{"formula": "SbAsN2", "case": "two-dimensional (2D) nanosheet, under an in-plane biaxial strain of +1.5%", "xc": "PBE", "mean nearest-neighbour distance [Å]": 1.961, "height difference Δz between the highest and lowest atoms [Å]": 2.452, "min. As–1NN distance [Å]": 1.909, "distance from arsenic to the furthest atom in its first coordination sphere [Å]": 1.948}
{"formula": "MgS2", "sg": "R-3m, no. 166", "case": "strained +1.5% in shear between [0001] and [1-100]", "xc": "PBEsol", "mean nearest-neighbour distance [Å]": 2.250, "min. Mg–1NN distance [Å]": 2.574, "distance from magnesium to the furthest atom in its first coordination sphere [Å]": 2.588}
{"formula": "SnSiGe2O8", "sg": "P2/m", "case": "+1.12% shear strain between [001] and [010]", "xc": "PBE", "mean nearest-neighbour distance [Å]": 1.881, "min. Sn–1NN distance [Å]": 2.011, "distance from tin to the furthest atom in its first coordination sphere [Å]": 2.115}
{"formula": "Hf2TiS5Se", "case": "sheet", "xc": "PBE", "mean nearest-neighbour distance [Å]": 2.500, "height difference Δz between the highest and lowest atoms [Å]": 3.075, "a-axis length [Å]": 3.598, "length of lattice vector b [Å]": 18.66, "average distance from the Ti site to its 6 nearest neighbors [Å]": 2.483}
{"formula": "PdNiGe2", "sg": "P2_1/m, no. 11", "case": "+3% (001) biaxial strain, out-of-plane dimension fixed", "xc": "LDA", "mean nearest-neighbour distance [Å]": 2.402, "min. Ni–1NN distance [Å]": 2.338, "distance from nickel to the furthest atom in its first coordination sphere [Å]": 2.937}
{"formula": "Li2MgPb", "sg": "Fm-3m, no. 225", "case": "fixed Li2CdPb cell", "xc": "PBE", "mean nearest-neighbour distance [Å]": 2.969, "average distance from the Mg site to its 8 nearest neighbors [Å]": 2.969}
{"formula": "CsY2CAs", "sg": "P4mm, no. 99", "case": "+1% (001) biaxial strain, out-of-plane dimension fixed", "xc": "PBE", "mean nearest-neighbour distance [Å]": 2.759, "min. Cs–1NN distance [Å]": 3.467, "distance from cesium to the furthest atom in its first coordination sphere [Å]": 3.467}
{"formula": "Mg2SnBr6", "case": "two-dimensional (2D) nanosheet, under an in-plane biaxial strain of +1.6%", "xc": "PBEsol", "mean nearest-neighbour distance [Å]": 2.714, "height difference Δz between the highest and lowest atoms [Å]": 3.196, "min. Sn–1NN distance [Å]": 2.962, "distance from tin to the furthest atom in its first coordination sphere [Å]": 2.986}
{"formula": "strontium stannate", "sg": "Pm-3m, no. 221", "case": "fixed SrRuO3 cell", "xc": "r2SCAN", "mean nearest-neighbour distance [Å]": 2.137, "average distance from the Sn site to its 6 nearest neighbors [Å]": 1.973}
{"formula": "Ti2HgC2", "sg": "P4mm, no. 99", "case": "+1.5% axial strain along [110] at fixed cross-section", "xc": "PBE", "mean nearest-neighbour distance [Å]": 2.117, "min. Hg–1NN distance [Å]": 2.242, "distance from mercury to the furthest atom in its first coordination sphere [Å]": 2.242}
{"formula": "Nb8AsP7", "sg": "C2, no. 5", "case": "strained +4.5% in shear between [100] and [010]", "xc": "PBE", "mean nearest-neighbour distance [Å]": 2.523, "min. P–1NN distance [Å]": 2.501, "distance from phosphorus to the furthest atom in its first coordination sphere [Å]": 2.587}
{"formula": "Ga3P2As", "sg": "P3m1", "case": "on the lattice of In3P2As", "xc": "PBE", "mean nearest-neighbour distance [Å]": 2.583, "average distance from the Ga site to its 4 nearest neighbors [Å]": 2.614}
{"formula": "LiRhAl2", "sg": "Fm-3m, no. 225", "case": "fixed LiRhGa2 cell", "xc": "r2SCAN", "mean nearest-neighbour distance [Å]": 2.601, "average distance from the Al site to its 8 nearest neighbors [Å]": 2.601}
{"formula": "nickel ditelluride", "sg": "P-3m1, no. 164", "case": "fixed PdTe2 cell", "xc": "PBEsol", "mean nearest-neighbour distance [Å]": 2.637, "average distance from the Ni site to its 6 nearest neighbors [Å]": 2.637}
{"formula": "NaAlSi", "sg": "P4/nmm, no. 129", "case": "+1.5% axial strain along [001] at fixed cross-section", "xc": "PBEsol", "mean nearest-neighbour distance [Å]": 2.750, "min. Na–1NN distance [Å]": 3.119, "distance from sodium to the furthest atom in its first coordination sphere [Å]": 3.543}
{"formula": "GeSc2SeTe3", "sg": "Imm2", "case": "-2.25% biaxial strain in the (100) plane, other dimensions held", "xc": "PBEsol", "mean nearest-neighbour distance [Å]": 2.753, "min. Sc–1NN distance [Å]": 2.663, "distance from scandium to the furthest atom in its first coordination sphere [Å]": 2.931}
{"formula": "WMoO6", "case": "two-dimensional (2D) nanosheet, ε = +2.4% along the shortest lattice translation, zero transverse strain", "xc": "PBE", "mean nearest-neighbour distance [Å]": 1.794, "height difference Δz between the highest and lowest atoms [Å]": 6.330, "min. Mo–1NN distance [Å]": 1.679, "distance from molybdenum to the furthest atom in its first coordination sphere [Å]": 2.106}
{"formula": "sphalerite (zinc sulfide)", "case": "+2.4% (001) biaxial strain, out-of-plane dimension fixed", "xc": "PBE", "mean nearest-neighbour distance [Å]": 2.396, "min. Zn–1NN distance [Å]": 2.396, "distance from zinc to the furthest atom in its first coordination sphere [Å]": 2.396}
{"formula": "WSSe", "case": "two-dimensional (2D) nanosheet, +0.75% uniaxial strain along the shortest lattice vector", "xc": "PBEsol", "mean nearest-neighbour distance [Å]": 2.441, "height difference Δz between the highest and lowest atoms [Å]": 3.236, "min. W–1NN distance [Å]": 2.403, "distance from tungsten to the furthest atom in its first coordination sphere [Å]": 2.523, "transverse in-plane strain ε_trans [%]": -0.143}
{"formula": "MnCoSeTe", "sg": "P3m1", "case": "+1.5% uniaxial strain along [0001], other dimensions held", "xc": "PBEsol", "mean nearest-neighbour distance [Å]": 2.523, "min. Co–1NN distance [Å]": 2.468, "distance from cobalt to the furthest atom in its first coordination sphere [Å]": 2.634}
{"formula": "Zr3HfO8", "sg": "P-4m2", "case": "+2.25% biaxial strain in the (001) plane, other dimensions held", "xc": "PBEsol", "mean nearest-neighbour distance [Å]": 2.090, "min. O–1NN distance [Å]": 2.083, "distance from oxygen to the furthest atom in its first coordination sphere [Å]": 2.093}
{"formula": "Mo3SnTe8", "sg": "Pmm2, no. 25", "case": "strained +2.25% in shear between [100] and [001]", "xc": "rev-vdW-DF2", "mean nearest-neighbour distance [Å]": 2.775, "min. Mo–1NN distance [Å]": 2.720, "distance from molybdenum to the furthest atom in its first coordination sphere [Å]": 2.855}
{"formula": "InGa5Te6", "case": "sheet, -2.4% biaxial strain in its plane", "xc": "r2SCAN", "mean nearest-neighbour distance [Å]": 2.569, "height difference Δz between the highest and lowest atoms [Å]": 5.684, "min. In–1NN distance [Å]": 2.595, "distance from indium to the furthest atom in its first coordination sphere [Å]": 2.814}
{"formula": "PtPdSe4", "sg": "P2_1/c, no. 14", "case": "+1% (001) biaxial strain, out-of-plane dimension fixed", "xc": "rev-vdW-DF2", "mean nearest-neighbour distance [Å]": 2.456, "min. Se–1NN distance [Å]": 2.446, "distance from selenium to the furthest atom in its first coordination sphere [Å]": 2.479}
{"formula": "AuBS2", "sg": "I-42d", "case": "on the lattice of AgBS2", "xc": "PBE", "mean nearest-neighbour distance [Å]": 2.112, "average distance from the Au site to its 4 nearest neighbors [Å]": 2.543}
{"formula": "TaNb3Co12", "sg": "Pmm2, no. 25", "case": "-3.6% axial strain along [010] at fixed cross-section", "xc": "PBEsol", "mean nearest-neighbour distance [Å]": 2.399, "min. Ta–1NN distance [Å]": 2.464, "distance from tantalum to the furthest atom in its first coordination sphere [Å]": 2.560}
{"formula": "PtNi5Al2", "sg": "R-3m", "case": "on the lattice of PtCu5Al2", "xc": "PBE", "mean nearest-neighbour distance [Å]": 2.494, "mean first-shell distance ⟨R⟩ for the Ni site [Å]": 2.638}
{"formula": "Sr2TiSnO6", "sg": "Amm2, no. 38", "case": "fixed Ba2TiSnO6 cell", "xc": "PBEsol", "mean nearest-neighbour distance [Å]": 2.091, "average distance from the Sr site to its 12 nearest neighbors [Å]": 2.883}
{"formula": "LuVHg", "sg": "Fmm2, no. 42", "case": "-3% (010) biaxial strain, out-of-plane dimension fixed", "xc": "PBEsol", "mean nearest-neighbour distance [Å]": 2.842, "min. Lu–1NN distance [Å]": 2.886, "distance from lutetium to the furthest atom in its first coordination sphere [Å]": 3.464}
{"formula": "BaIn2Al2", "sg": "Imm2, no. 44", "case": "+3.6% (001) biaxial strain, out-of-plane dimension fixed", "xc": "PBEsol", "mean nearest-neighbour distance [Å]": 2.974, "min. Al–1NN distance [Å]": 2.760, "distance from aluminum to the furthest atom in its first coordination sphere [Å]": 2.932}
{"formula": "CuMnSb", "sg": "I-4m2, no. 119", "case": "+2% axial strain along [110] at fixed cross-section", "xc": "PBE", "mean nearest-neighbour distance [Å]": 2.656, "min. Sb–1NN distance [Å]": 2.656, "distance from antimony to the furthest atom in its first coordination sphere [Å]": 2.656}
{"formula": "PtSnS", "sg": "P2_13, no. 198", "case": "strained +2.25% in shear between [110] and [001]", "xc": "PBEsol", "mean nearest-neighbour distance [Å]": 2.488, "min. S–1NN distance [Å]": 2.452, "distance from sulfur to the furthest atom in its first coordination sphere [Å]": 2.551}